When Mn substituting for Si at the coincidence interface of Si-terminated CoSi2(111) with N-terminated wurtzite AlN(000-1) (one solute atom per 1.10 nm², matched at 9:13 surface cells, rotated by 13.9°, AlN strained by 0.7% and 0.7%) is calculated with r2SCAN meta-GGA (remark: not checked against measurements; an idealized interface, with no sites tried inside the AlN; the conductor would break within itself first), the free-surface segregation energy from a substitutional site in bulk CoSi2 (negative if bound) (solute on the CoSi2 fracture surface) is -0.83 eV.

When a defect pair of a substitutional calcium impurity at the zirconium site and a substitutional fluorine impurity at the oxygen site (CaZr–FO) in baddeleyite (zirconia) (charge 0, spin 1/2, on the O site with 3 Zr at a mean 2.09 Å, about C1 symmetry, nucleus: Zr with 7 O at 2.04 to 2.35 Å, 2.06 Å from the atom with the most spin) is calculated with DD-PBE0 on HSE06 geometries (remark: this charge is never the stable one; the isotropic part lacks core polarization), the axial ⁹¹Zr hyperfine coupling b (A∥ = a + 2b) is -1.05 MHz.

We ran DD-RSH-CAM on a substitutional phosphorus impurity at the magnesium site (PMg) in ordered Mg0.75Cd0.25Te (No. 215) (alloy with an ordered atomic arrangement) and found that its distance from the P atom to its nearest neighbour, Cd (charge -3) is 2.47 Å and its displacement of the P atom from the lattice site (charge -3) is 2.86 Å.

We ran DD-RSH-CAM on a substitutional iron impurity at the silicon site (FeSi) in silicon carbodiimide nitride (No. 41) (remark: this method missed its lab check) and found that its lowest stable charge is -2 e.

When an O atom (bonded to 1 Ga and 3 Zn; 2.52 Å from the defect) at an O vacancy (charge +2; the missing O was bonded to 1 Ga and 3 Zn; nearest metals Ga at 2.1 Å, Zn at 2.2 Å, Zn at 2.3 Å, Zn at 2.4 Å and Zn at 3.7 Å) in a-Ga-Zn-O (cation ratio Ga:Zn = 1:1) is calculated with HSE06 on r²SCAN geometries (remark: such values missed their lab check; a learned potential made the glass), the quadrupole coupling C_Q of ¹⁷O is 2.22 MHz.

When an isolated 0.86 nm thick (010) slab of palladium monosilicide (No. 62) (5-layer slab) is calculated with r2SCAN meta-GGA (remark: not checked against measurements), the excess energy over the bulk crystal (0 K) is 0.312 eV/atom and the excess energy per nominal surface area (0 K) is 1.46 J/m².

When the gas-phase reaction Sc(Me-amd)3 → Sc(Me-amd)2(CH3) + CH3NCNCH3 (Me-amd: N,N'-dimethylacetamidinate) is calculated with PBE0-D3(BJ) (remark: the same calculation in ωB97M-V missed its lab check on main-group barriers; the saddle lies below the separated products; a bond opens before this saddle, over an unknown barrier), the activation entropy at 298 K and 1 bar (one step) is 19 J/(mol K).

We ran HSE06 ΔSCF on r²SCAN geometries on a substitutional indium impurity at the zinc site (InZn) in zinc selenide (charge +1, atom: Se with 3 Zn at 2.49 Å and 1 In at 2.59 Å, 2.6 Å from the defect) (remark: such values missed their lab check, which had only other elements) and found that its core-level Se 3d binding-energy shift (relative to the perfect crystal) is 0.64 eV.

We ran DFT (PBEsol) on the band of the symmetric Si-C stretch of CH3 bonded to Si (mixed with the Al-O stretch of O bonded to Al and Si; one mode per cell) at the reacting site after the step O-H* + SiMe3(NMe2) → O-SiMe3* + HNMe2 on amorphous Al2O3 with 7.2 OH per nm² (1.1 nm² cell) (remark: not checked against measurements; one small patch, and a learned potential made the glass; the product may have lower forms; rough, from few k-points) and found that its infrared intensity (per cell, summed over both in-plane directions) is 7.3 km/mol.

We ran optB88-vdW//rev-vdW-DF2 on bond scission in Rh(CH2CHCH2)(CO)2* to give Rh(CH2CHCH2)(CO)* and CO* on the RhAl(110) slab terminated by Al and Rh and precovered with rhodium at 15.8 atoms/nm² (lateral cell area: 1.01 nm²) (remark: the same calculation in rev-vdW-DF2 missed its lab check on clean surfaces' barriers; it may split as it lands) and found that its activation barrier from the adsorbed reactant is 0.12 eV.

When a single Mn adatom on bare TiC(100) is calculated with RPBE (remark: the same calculation in r2SCAN+rVV10 missed its lab check on metal adatoms; functionals disagree on its spin), the adsorption energy from the free atom (negative if bound) is -1.556 eV.

We ran r²SCAN ΔSCF on r²SCAN+rVV10 geometries on a Si atom (in H8NSi3; bonded to 3 H and N; one of 2 alike) of the adsorbed product of the step N-H* + SiH3(NSi2H6) → N-SiH2(NSi2H6)* + H2 on NH2/NH-terminated β-Si3N4(0001) with 6.0 NH2 nm⁻² and 6.0 NH nm⁻² (surface coverage 0.67 nm⁻²) (remark: its lab check passed, but had no case like this; the product may have lower forms) and found that its core-level Si 2p3/2 binding energy (from the vacuum level of the adsorbate-free surface, calibrated to one measured line) is 105.69 eV, its core-level Si 2p3/2 binding-energy shift (relative to the substrate's own line) is 1.02 eV, its initial-state part of the Si 2p3/2 shift (relative to the substrate's own line) is 0.33 eV and its final-state (screening) part of the Si 2p3/2 shift (relative to the substrate's own line) is 0.69 eV.

We ran rev-vdW-DF2 on AlCp adsorbed on Al-terminated Ni2Al3(10-11) (remark: this method missed its lab check) and found that its formation energy (against AlCp(g)) is -1.69 eV and its formation energy (against Al(s), CH4(g) and H2(g)) is 5.03 eV.

We ran HSE06 on r²SCAN+rVV10 geometries on Pca2₁ ZrO2 with La on 6.25% and Ta on 6.25% of the cation sites ((001) thin film, in-plane biaxial strain -2%, one Zr28La2Ta2O64 quasirandom supercell, homogeneous ferroelectric switching with the path passing through the tetragonal polymorph) (remark: not checked against measurements) and found that its switching barrier is 27.1 meV per formula unit.

When Ta on Hf's site next to Y on Hf's site in HfO2 (Pca21) (charge -1, spin 1/2, about C1 symmetry, nucleus: Hf with 7 O at 2.04 to 2.23 Å, 3.45 Å from the atom with the most spin) is calculated with r²SCAN on HSE06 geometries (remark: hardly checked against measurements for such a metal; the electron may be partly the host's own; the isotropic part lacks core polarization), the isotropic ¹⁷⁷Hf hyperfine coupling a is 15.5 MHz and the axial ¹⁷⁷Hf hyperfine coupling b (A∥ = a + 2b) is -0.36 MHz.

When the reaction Si-O + HBr → Si-Br + H-O of one molecule with one Si-O bond in F-doped silicon oxide (SiOF) with 7 at.% F (amorphous Si36F8O68 model) (at the transition state, at one 1.63 Å Si–O bond picked for a low product, with the attacked Si bonded to 4 O, and the leaving O to 2 Si at 128° to the bond) is calculated with r²SCAN+rVV10 (remark: the glass is a bond-switching model; the highest of 2 saddles), the Bader charge of the attacked Si is 3.25 e, the Bader charge of the leaving O is -1.52 e, the Bader charge of the molecule's Br is -0.73 e and the Bader charge of the transferred H is 0.67 e.

When the reaction Al(N(CH3)2)2(CH3)* → Al(N(CH3)2)(CH3)* + N(CH3)2* on Al-terminated Al3Ti(110) precovered with 8.6 C per nm² (1.4 nm² cell) is calculated with r²SCAN+rVV10//rev-vdW-DF2 (remark: the same calculation in rev-vdW-DF2 missed its lab check on clean surfaces' barriers; the layer has a lower arrangement that the search missed; the surface itself rearranges; counts from the reactant's rearranged layer; may include a further rebuilding of the surface; any barrier to entering the layer is left out), the energy of the transition state relative to the gas-phase reactant is -3.96 eV.

We ran PBEsol ΔSCF on r²SCAN+rVV10 geometries on a Ga atom (in C2H6Ga; bonded to 2 C, and to 3 Co of the surface) of the adsorbed product of the step GaMe3 → GaMe2* + Me* on clean Co(0001) (surface coverage 1.19 nm⁻²) (remark: not checked against measurements; the product may have lower forms) and found that its core-level Ga 2p3/2 binding-energy shift (relative to Ga bonded to 3 C in gaseous GaMe3, after adding the adsorbate-free surface's work function) is -1.88 eV.

When an O atom (bonded to 1 In and 3 Ga; 3.48 Å from the defect) at interstitial H (charge +1; as a hydroxyl; nearest metals Ga at 2.3 Å, Ga at 2.5 Å, Ga at 2.6 Å, In at 2.8 Å and In at 2.9 Å) in a-In-Ga-O (cation ratio In:Ga = 1:2) is calculated with HSE06 on r²SCAN geometries (remark: such values missed their lab check; a learned potential made the glass), the quadrupole coupling C_Q of ¹⁷O is -2.18 MHz.

We ran PBEsol on HSE06 geometries on Ca on Al's site next to Ti on Al's site in wurtzite AlN (P63mc) (charge -1, spin 1/2, about Cs symmetry, nucleus: Al with 4 N at 1.86 to 1.90 Å, 3.15 Å from the atom with the most spin, mean of 2 alike) and found that its quadrupole coupling eQVzz/h of ²⁷Al is 2.23 MHz and its net spin on the atom (in its Voronoi cell) is 0.007 electrons.

When Ga substituting for Si at the 90° Si-core basal Shockley partial in silicon carbide (No. 186) (4H polytype, Burgers vector 1/3⟨1-100⟩, line along ⟨11-20⟩, glide plane (0001), core structure: glide set, with the single-period reconstruction, one defect per 12.3 Å of line) is calculated with dielectric-dependent r²SCAN hybrid on r²SCAN geometries (remark: the same calculation in r2SCAN missed its lab check in Si), the binding energy to the dislocation (positive if they attract, charge -1) is 0.45 eV.

When a Ge dangling bond (backed by three O) with added NH2 near the interface of GeO2 on Ge(001) (at a depth of 3.6 Å in amorphous GeO2 from interface 2) is calculated with HISS (remark: one site in one model; the site was built around H, so may be tight; a lower structure may be missing; not checked against measurements), the binding energy (positive if bound) relative to a free NH2 radical (Fermi level at the VBM of Ge) is 3.62 eV and the binding energy (positive if bound) relative to a free NH2 radical (Fermi level at the CBM of Ge) is 3.71 eV.

We ran HSE06 hybrid DFT on an interstitial gold atom (Au(i)) in sinoite (disilicon dinitride oxide) (most stable configuration on the diffusion path) (remark: a rival form or path lies close; not checked against measurements) and found that its relaxation volume (charge -1, Fermi level at the valence band top) is 13.2 Å³ and its relaxation volume (charge -1, Fermi level at the conduction band bottom) is 4.0 Å³.

When (111) cleavage through a layer of substitutional Bi on Cu sites in copper (No. 225) (Bi at the cleaved surface after relaxation, Bi areal density 6.03 nm⁻², i.e. 1 per 3 in-plane primitive cells, uncharged cell, interlayer spacing 2.06 Å at the cut) is calculated with r2SCAN meta-GGA, the work function (of the face with Bi) is 4.0 eV.

When Ru(GeCl3)2(CO)4 as a crystalline solid (molecular solid, P21/c, 2 f.u. per primitive cell) is calculated with rev-vdW-DF2 (remark: this method missed its lab check on differences between like compounds; melting and decomposition are ignored; this method overstates metal-organics' vapor pressures, on average over tenfold; a very soft mode may overstate the entropy and pressure; this functional's sublimation energies depend on the pseudopotentials), the log10 of the vapor pressure in Pa (25 °C) is -1.8, the log10 of the vapor pressure in Pa (50 °C) is -0.3, the log10 of the vapor pressure in Pa (100 °C) is 2.1, the log10 of the vapor pressure in Pa (150 °C) is 4.0 and the sublimation temperature at a vapor pressure of 1 Torr is 373 K.

When a substitutional iron impurity at the ruthenium site (FeRu) in Ru2Al3 (No. 139) is calculated with r2SCAN meta-GGA (remark: not checked against measurements), the solution energy (against bulk Fe and bulk Ru) is 1.40 eV.

We ran HSE06 hybrid DFT on Be on Ga's site next to S on N's site in wurtzite GaN (P63mc) (in its lowest form at each charge) (remark: not checked against measurements) and found that its relaxation volume (charge 0) is 4.4 Å³, its slope of the formation energy with tensile biaxial strain in the (001) plane (charge 0) is -86 meV/%, its slope of the formation energy with tensile strain under uniaxial stress along [100] (charge 0, minimum over orientations) is -39 meV/% and its slope of the formation energy with tensile strain under uniaxial stress along [100] (charge 0, maximum over orientations) is -9 meV/%.

When a Ga atom (bonded to 4 O; 3.39 Å from the defect) at interstitial H (charge -1; as H on metal; nearest metals Ga at 1.7 Å, Ga at 1.9 Å, Ga at 2.8 Å, Ga at 3.2 Å and Ga at 3.3 Å) in amorphous Ga2O3 is calculated with HSE06 on r²SCAN geometries (remark: such values missed their lab check; a learned potential made the glass; usually not the lowest form at this charge), the quadrupole coupling C_Q of ⁷¹Ga is -15.6 MHz.

When a Zn atom (bonded to 4 O; 2.59 Å from the defect) at interstitial H (charge -1; as a hydroxyl; nearest metals In at 2.5 Å, Zn at 2.5 Å, Zn at 2.6 Å, Zn at 2.6 Å and Zn at 2.7 Å) in a-In-Zn-O (cation ratio In:Zn = 1:3) is calculated with r2SCAN meta-GGA (remark: not checked against measurements; a learned potential made the glass; it may ionize in a larger cell; metals trap two of the electrons, and in HSE06 such forms are almost never as stable as charge +1; includes a lasting rearrangement of the glass; without the cell's charged background, about 0.2 eV higher per unit of positive charge; with the core hole its sign may differ), the initial-state Zn 1s binding-energy shift (relative to its element's mean in the defect-free film) is 0.38 eV and the initial-state Zn 1s binding-energy shift (relative to the same atom without the defect) is -0.07 eV.

When randomly distributed substitutional Br on Ru sites in ruthenium (No. 194) (concentration of 3.1 per 100 host sites) is calculated with DFT (PBEsol), the density of states at the Fermi level is 0.82 states/(eV atom).

When an O atom (neighbours Ga at 1.88 Å (which has 5 O), Ga at 1.91 Å (6 O), Ga at 2.02 Å (5 O)) in amorphous indium gallium zinc oxide with an atomic ratio of In:Ga:Zn = 1:4:1 (quenched structure 1, no defects, broadening of 1 eV, energy axis shifted so the ZnO peak matches experiment) is calculated with r²SCAN with half a core hole (remark: such values missed their lab check; a learned potential made the glass), the onset of the O K-edge absorption (where the cross-section reaches 0.25 Mb) is 532.43 eV, the centroid of the O K-edge absorption (over 528 to 548 eV) is 539.51 eV, the peak energy of the O K-edge absorption (1st of 2 peaks) is 534.4 eV and the peak energy of the O K-edge absorption (2nd of 2 peaks) is 542.2 eV.

We ran PBEsol on rescaled r²SCAN geometries on one P atom captured by the Mo monovacancy in trimolybdenum silicide (No. 223) (P coordination: 6 Mo + 3 Si, incl. E_f(V_Mo) vs. elemental Mo, P source: PH3, H2 released) (remark: not checked against measurements) and found that its solution energy (without zero-point energy) is 1.03 eV and its solution energy (with zero-point energy from r2SCAN) is 0.85 eV.